Zn₂NiSeO₆ (C2/c), absolute temperature 300 K by r2SCAN+U → cubic forces at classical thermal displacements percent of harmonic 14, four phonon percent of heat carrying phonons scattering 5, tunnelling percent of conductivity 3
YMnTeO₆ (C2/c), absolute temperature 600 K by r2SCAN+U → cubic forces at classical thermal displacements percent of harmonic 19, four phonon percent of heat carrying phonons scattering 6, tunnelling percent of conductivity 14